Ni8 Ti1 in I4/mmm
functional: EAM (force field)
shear modulus (VRH average): 76.50 GPa
E_VRH: 199.3 GPa
elastic tensor component C11: 289.8 GPa
elastic tensor component C12: 74.71 GPa
elastic tensor component C13: 139.2 GPa
elastic tensor component C33: 228.9 GPa

Ga1 Sc2 Sn3, (001)-oriented film, ~8 Å thick, indexed on the ordered crystal's axes
functional: HISS+SOC
calculated energy band gap: 0.00 eV

Te1 Zn1 in Pmmn, (0 1 0)-oriented surface, film thickness 13.2 Å
functional: HSEsol
calculated minimum vertical band gap: 2.275 eV
experiment: bulk Te1 Zn1 (F-43m): band gap 2.3 eV (bulk)

Ge1 Mg2 O6 Si1 in Cc
functional: PBEsol
average volume per atom: 10.5 Å^3/atom